Crystal, Space group, Method, Remark, Result
K2P3, Fddd, r2SCAN+rVV10, -, slope of E_g versus pressure -0.3 meV/GPa; calculated volumetric deformation potential of the energy gap 0.01 eV; calculated dE_g^dir/d ln V -0.01 eV; bulk modulus 20.6 GPa
C20H22MnN12O4, P-1, r2SCAN+rVV10 shifted to the HSE06 gap, -, real part of the refractive index at 589 nm with the electric field 35° off the b axis 1.51; index of refraction at 589 nm along a principal axis tilted 48° from a 1.81; index of refraction at 589 nm along a principal axis tilted 43° from a 2.01
In2MgAs2, P63/mmc, r²SCAN, "metallic, and in good metals electrons carry most of the heat", B/G ratio 1.88; longitudinal sound velocity v_L 4.18 km/s; transverse speed of sound 2.33 km/s; average sound velocity 2.59 km/s; Debye temperature 265 K; amorphous limit of the lattice thermal conductivity 0.58 W/m·K
PuScNa2Se4, P2/m, r2SCAN+rVV10 shifted to the HSE06 gap, -, calculated optical absorption onset relative to E_g 0.27 eV; direct-transition absorption onset at α = 10 × 10⁴ cm⁻¹ 2.43 eV; α_direct at λ = 589 nm 6.0 per μm; ideal solar cell efficiency for a 0.5 μm thick absorber with direct absorption only 23.5 %
PdHg2F4, Immm, r2SCAN+rVV10, -, heat of formation -1.35 eV atom⁻¹
PaSi2, P6/mmm, r²SCAN, -, DOS at the Fermi level 0.93 per eV per atom
RhCa2Ba, Cmcm, r²SCAN, -, interband ε_2 at 0.5 eV 25; interband ε_2 at 0.75 eV 32; interband ε_2 at 1 eV 25; interband ε_2 at 1.25 eV 21; interband ε_2 at 1.5 eV 17; interband ε_2 at 2 eV 14
Ga2MnTeS3, P1, r²SCAN, -, "unsigned on-site spin magnetic moment (Mn, w/ SOC) 4.20 μ_B"
Zn5Rh2La4, P2/m, r²SCAN, -, "absorption cross section per particle volume (C_abs/V) for a small sphere immersed in water, 400 to 700 nm 21 μm²/μm³; absorption cross section per particle volume (C_abs/V) for a small sphere immersed in water, 700 to 1350 nm 5.3 μm²/μm³"
Au2CuRbS2, C2/m, r2SCAN+rVV10, -, energy above the ground-state hull 17 meV/atom; cohesive energy 3.64 eV atom⁻¹; crystal density 6.66 g cm⁻³; formation energy with SOC -0.511 eV atom⁻¹
Sn4Ir3, R-3m, r²SCAN, -, unscreened plasma frequency 5.20 eV; Fermi velocity v_F (rms) 7.40 ×10⁵ m/s; product of resistivity and mean free path 14.5 ×10⁻¹⁶ Ω m²; smallest intraband plasma frequency 2.76 eV; largest principal plasma frequency 6.06 eV; resistivity × MFP along the best axis 10.7 ×10⁻¹⁶ Ω m²
Sc3FeAu2, P4/mmm, r²SCAN, -, 3d-projected local density of states at the Fermi level per eV per scandium atom 0.64; 3d-projected local density of states at the Fermi level per eV per iron atom 1.44; 5d-projected local density of states at the Fermi level per eV per gold atom 0.083
SrCa5P4, C2/m, r2SCAN+rVV10, -, slope of E_g versus pressure -232 meV/GPa; calculated volumetric deformation potential of the energy gap 7.10 eV; bulk modulus 30.6 GPa
C8H10K2O10, P21/c, r2SCAN+rVV10, -, m_e* 10.00 m0
NpZn3Cs2F12, R-3m, r²SCAN, -, energy above the ground-state hull 38 meV/atom; cohesive energy 4.22 eV atom⁻¹; crystal density 4.92 g cm⁻³; formation energy with SOC -3.079 eV atom⁻¹
ordered TiMnCoGe0.5Si0.5, P-4m2, r²SCAN, -, mean Ti Bader volume 8.8 Å³; mean Mn Bader volume 11.8 Å³; mean Co Bader volume 12.6 Å³; mean Ge Bader volume 14.2 Å³; mean Si Bader volume 13.1 Å³
Au6Cu6Y, Immm, r²SCAN, -, average Bader charge of Y 1.91 e; average Bader charge of Cu 0.20 e; average Bader charge of Au -0.52 e
PaMnRa2O6, I4/mmm, HSE, -, magnitude of the largest Mn magnetic moment within atomic spheres 3.37 μ_B
CaPd4Si12, Im-3, r²SCAN, -, wavelength at the reflectance minimum 500 nm; R_min at the reflectivity dip 51 %
TcMg2Sc2, I4/mmm, r²SCAN, -, wavelength at the reflectance minimum 420 nm; R_min at the reflectivity dip 48 %
MgCr3S3O24Se3, P1, r2SCAN+U, -, mean Mg Bader volume 4.7 Å³; mean Cr Bader volume 7.4 Å³; mean Se Bader volume 8.1 Å³; mean S Bader volume 3.4 Å³; mean O Bader volume 15.3 Å³
Ru5Ti4Mg, P4/mmm, r²SCAN, -, incompressibility 194 GPa
ZnCu2Sc, Fm-3m, r²SCAN, -, heat of formation -0.26 eV atom⁻¹
Zn6NbZr2, P6/mmm, r²SCAN, -, number of 4d electrons per zirconium atom in filled states 3.6; DOS-weighted average of E − E_F over occupied Zr 4d states -1.76 eV; number of 4d electrons per niobium atom in filled states 4.9; DOS-weighted average of E − E_F over occupied Nb 4d states -1.73 eV; number of 3d electrons per zinc atom in filled states 9.9; DOS-weighted average of E − E_F over occupied Zn 3d states -7.21 eV
K2CaSi2O8C, P6322, r²SCAN, -, m_e* 0.57 m0
GaPt5Mg2B2, P4/mbm, r²SCAN, -, bandwidth of hyperbolic dispersion 0.00 eV; average interband ε₂ between 800 and 2500 nm 37
Ti3Pt2In3, P-62m, r²SCAN, -, interband ε_2 at 3 eV 14; interband ε_2 at 5 eV 12
CaLaRu2Sn2, P4mm, r²SCAN, -, number of 5s electrons per tin atom in filled states 1.4; DOS-weighted average of E − E_F over occupied Sn 5s states -7.79 eV; number of 5p electrons per tin atom in filled states 2.9; DOS-weighted average of E − E_F over occupied Sn 5p states -2.69 eV
AuCuTe2, C2/m, r2SCAN+rVV10, -, interband ε_2 at 3 eV 8.2; interband ε_2 at 5 eV 9.2
Fe9HfY2, R-3m, r²SCAN, -, electric field gradient V_zz at Y -0.49 ×10²¹ V/m²; quadrupole asymmetry parameter for yttrium 0.00; electric field gradient V_zz at Hf 17.2 ×10²¹ V/m²; quadrupole asymmetry parameter for hafnium 0.00; magnitude of C_Q(Hf) 1405 MHz; frequency of the uppermost Hf NQR line 301 MHz
Rh6CaGe3Si, P-6m2, r²SCAN, -, average volume per atom 15.1 Å³/atom
C7H7Cl2NO2S, P-1, r2SCAN+rVV10, -, energy above the ground-state hull 290 meV/atom; cohesive energy 4.59 eV atom⁻¹; crystal density 1.77 g cm⁻³